Calculated properties

At the DFT-HSE06 level, an O vacancy with added Cl near the interface of monoclinic HfO₂(001) on amorphous SiO₂ (0.7 Å inside the m-HfO₂ layer, measured from interface 1) (remark: one site in one model; not checked against measurements) shows a binding energy (positive if bound) relative to a free Cl atom (charge 0 before and after) of 2.19 eV and a binding energy (positive if bound) relative to a free Cl atom (Fermi level at the CBM of monoclinic HfO2) of 2.46 eV.

At the DFT-HSE06 level, a regular Si-Si bond with added Cl near the interface of SiO2 on Si0.75Ge0.25(001) strained to Si (1.6 Å into the Si0.75Ge0.25 from interface 1) (remark: one site in one model; the passivant doesn't stay bonded at the defect; the defect moves or rebonds away from this site; its depth differs with its charge; not checked against measurements) shows a binding energy (positive if bound) relative to a free Cl atom (charge +1 before and after) of 2.69 eV, a binding energy (positive if bound) relative to a free Cl atom (charge 0 before and after) of 1.49 eV, a binding energy (positive if bound) relative to a free Cl atom (Fermi level at the VBM of Si0.75Ge0.25) of 1.57 eV and a binding energy (positive if bound) relative to a free Cl atom (Fermi level at mid-gap of Si0.75Ge0.25) of 1.49 eV.